Rb₄Cu₂HgO₄ (Pmna, No. 53) was studied in r2SCAN+U, where its incompressibility equals 27 GPa.
Fe₂Al₂As₂O₉ (Pbam, No. 55) (temperature: 300) was studied in GGA-PBEsol, where its four-phonon scattering fraction for heat-carrying phonons at 300 K (BTE, PBEsol) equals 8.0 % and its PBEsol BTE phonon MFP at 50% thermal conductivity accumulation at 300 K equals 69.2 nm.
Within r²SCAN, Li₅MgHf₁₈N₂₄ (Cmmm, No. 65) is found to have a calculated bandgap energy of 0.00 eV.
BiCuS₂ (Pnma, No. 62) (temperature: 300, mass of: Cu, mass: 209.0) was studied in Boltzmann equation in r2SCAN+rVV10, with Cu's mass set to 209, where its average lattice thermal conductivity at 300 K (BTE, r2SCAN) with the atomic mass of one element changed equals 2.34 W/(m·K), its r2SCAN Boltzmann-transport lattice thermal conductivity κ_l along the best-conducting direction at 300 K after mass substitution on one element equals 3.21 W/(m·K), its minimum over directions of the lattice thermal conductivity κ_l at 300 K from r2SCAN Boltzmann transport with mass substitution on one element equals 1.55 W/(m·K), its κ_lat anisotropy ratio (max/min) at 300 K from the r2SCAN phonon BTE with mass substitution on a single element equals 2.07, its mean phonon thermal conductivity of the isotopically pure crystal at 300 K from the Boltzmann transport equation in r2SCAN, with the mass of one element altered equals 2.35 W/(m·K) and its mean relative phonon linewidth at 300 K (BTE, r2SCAN, one element's mass changed) equals 3.11 %.
Within Boltzmann equation in r2SCAN, BeSiB₂P₄ (I4̄, No. 82) (temperature: 300) is found to have an average κ_L (r2SCAN, 300 K) of 167.3 W/(m·K), a minimum over directions of the lattice thermal conductivity κ_l at 300 K from r2SCAN Boltzmann transport of 159.30 W/(m·K), a κ_ph anisotropy ratio (max/min, 300 K, r2SCAN-BTE) of 1.08, a mean ratio of phonon line width to phonon frequency at 300 K (DFT-BTE, r2SCAN) of 0.21 % and a relative coherence contribution to the lattice thermal conductivity at 300 K (BTE, r2SCAN) of 0.06 %.
Within r2SCAN+rVV10, KSn₂Br₅ (I4/mcm, No. 140) is found to have an incompressibility of 17 GPa.
MgTlAlGeAs4 (I-4) was studied in r2SCAN+rVV10, where its incompressibility equals 62 GPa.
zinc-blende gallium(III) nitride (F4̄3m, No. 216) (temperature: 300, grain: 20) was studied in r²SCAN, where its lattice thermal conductivity along [001] at 300 K obtained by solving the BTE with r2SCAN force constants equals 224.04 W/(m·K). Experimentally, GaN (wurtzite, P63mc) has a thermal conductivity of 225 W/(m K) (along c, low defect density, natural isotopes).